Computed values

Task: estimate the HSE result for Co(Ga) in beta-Ga2O3 (No. 12) (charge +1, spin 1/2, on the Ga site with 6 O at a mean 2.00 Å, about Cs symmetry, nucleus: Ga with 4 O at 1.83 to 1.91 Å, 3.4 Å from the atom with the most spin, mean of 2 alike) (remark: the isotropic part lacks core polarization).
Answer: isotropic ⁶⁹Ga hyperfine coupling a 7.41 MHz and axial ⁶⁹Ga hyperfine coupling b (A∥ = a + 2b) 0.62 MHz

Q: What does DD-PBE0 on HSE06 geometries give for Ti(i) in wurtzite GaN (No. 186) (charge +1, spin 3/2, about C3v symmetry, nucleus: Ga with 4 N at 1.95 to 1.96 Å, 3.8 Å from the atom with the most spin, mean of 3 alike) (remark: the ground state is unsure; the isotropic part lacks core polarization)?
A: The isotropic ⁶⁹Ga hyperfine coupling a is 20.0 MHz and the axial ⁶⁹Ga hyperfine coupling b (A∥ = a + 2b) is 0.69 MHz.

Task: estimate the PBEsol on HSE06 geometries result for S(O) in InGaZnO4 (No. 10) (Ga and Zn ordered in rows, charge +3, spin 1/2, on the O site with 3 In and 1 Zn at a mean 2.12 Å, about C1 symmetry, nucleus: Ga with 5 O at 1.86 to 2.15 Å, 4.13 Å from the atom with the most spin) (remark: this charge is never the stable one; the isotropic part lacks core polarization).
Answer: isotropic ⁶⁹Ga hyperfine coupling a -5.26 MHz and axial ⁶⁹Ga hyperfine coupling b (A∥ = a + 2b) -0.31 MHz

Task: estimate the DD-PBE0 on HSE06 geometries result for H(i) in zinc blende GaAs (No. 216) (charge 0, spin 1/2, about C3v symmetry, nucleus: Ga with 1 H at 1.68 Å and 3 As at 2.43 Å, 3.39 Å from the atom with the most spin) (remark: this charge is never the stable one; the isotropic part lacks core polarization).
Answer: isotropic ⁶⁹Ga hyperfine coupling a 932 MHz and axial ⁶⁹Ga hyperfine coupling b (A∥ = a + 2b) 55.3 MHz